Calculated properties

crystal  symmetry  case  method  remark  result
Ti3Ni2Au3  P-62m  Ta_Ti, 1/9 substitution  HISS  doubtful: the average over energy may be far from the value at the Fermi level itself, and can even change the other way  N(E) within ~0.4 eV of E_F 0.418 states/eV per atom
Ir4CuAl5  P4/mmm  -  DFT-r2SCAN  -  N(E) within ~0.4 eV of E_F 0.221 states/eV per atom
Sc4IrZn3  P4/mmm  -  DFT-PBEsol  -  N(E) within ~0.4 eV of E_F 0.641 states/eV per atom
Sc2AgGa  P4/mmm  neutral Ag_Ga, supercell size: 32 atoms  HSE12s  -  N(E) within ~0.4 eV of E_F 0.523 states/eV per atom
Y8Ge3PS4  R-3m  neutral Y_i, supercell size: 32 atoms  optB88-vdW  -  N(E) within ~0.4 eV of E_F 0.277 states/eV per atom
Y3Sc2  R-3m  -  HSEsol  -  N(E) within ~0.4 eV of E_F 1.300 states/eV per atom
ZrZnGa2  P4/mmm  neutral V_Zr, supercell size: 32 atoms  DFT-PBEsol  -  N(E) within ~0.4 eV of E_F 0.310 states/eV per atom
Nb6O  C2/m  -  DFT-HSE06  -  N(E) within ~0.4 eV of E_F 0.506 states/eV per atom
ZrNi2Ge3  I4/mmm  Sn substituting for Ge (7-fold site), 1 in 12  r2SCAN+rVV10  -  N(E) within ~0.4 eV of E_F 0.376 states/eV per atom
MgZr3Ir2NiGa2  Amm2  -  DFT-r2SCAN  -  N(E) within ~0.4 eV of E_F 0.529 states/eV per atom
SrAu3Zn2  P6/mmm  Sn substituting for Zn, 1 in 12  rMS-RPBEl  -  N(E) within ~0.4 eV of E_F 0.387 states/eV per atom
Ba8Bi5Se  I-4  neutral He_i, supercell size: 28 atoms  DFT-PBEsol  -  N(E) within ~0.4 eV of E_F 0.621 states/eV per atom
RhIn2  P4/mmm  -  DFT-r2SCAN  -  N(E) within ~0.4 eV of E_F 0.463 states/eV per atom
Pd5HgSe  P4/mmm  Te_Se, 1/4 substitution  DFT-HSE06  -  N(E) within ~0.4 eV of E_F 0.243 states/eV per atom
Ti5NbAl2C4  P3m1  neutral V_C (site 4 of 4), supercell size: 48 atoms  DFT-PBEsol  -  N(E) within ~0.4 eV of E_F 0.375 states/eV per atom
Hf12Ga3SiC8  P-62m  distant dopant pair  rev-vdW-DF2  -  N(E) within ~0.4 eV of E_F 0.239 states/eV per atom
TiMoSi2C4  P3m1  neutral C_Si (site 2 of 2), supercell size: 32 atoms  r2SCAN+D3(BJ)-ATM  -  N(E) within ~0.4 eV of E_F 0.335 states/eV per atom
Ca4InSb  P4/mmm  neutral V_In, supercell size: 24 atoms  r2SCAN+D4  -  N(E) within ~0.4 eV of E_F 0.482 states/eV per atom
PbRu2ZrO6  R3  -  DFT-r2SCAN  -  N(E) within ~0.4 eV of E_F 0.422 states/eV per atom; spin polarization near E_F -78.82 %; max. atomic spin moment m_s 0.669 μ_B
CaRh3Ga2  P6/mmm  Zn_Ga, 1/12 substitution  r2SCAN+SOC  -  N(E) within ~0.4 eV of E_F 0.561 states/eV per atom
HfPt4Se9Te  P3m1  -  HSE06+D3(BJ)  -  N(E) within ~0.4 eV of E_F 0.107 states/eV per atom
NbCuAl2  P4/mmm  -  WC  -  N(E) within ~0.4 eV of E_F 0.290 states/eV per atom
Nb5Si3  I4/mcm  -  AM05  -  N(E) within ~0.4 eV of E_F 0.433 states/eV per atom
HfNi2Si2  P4/nmm  Zr_Hf, 1/8 substitution  DFT-HSE06  doubtful: it relaxed to a cell whose proportions differ from the given one's by over 8%  N(E) within ~0.4 eV of E_F 0.304 states/eV per atom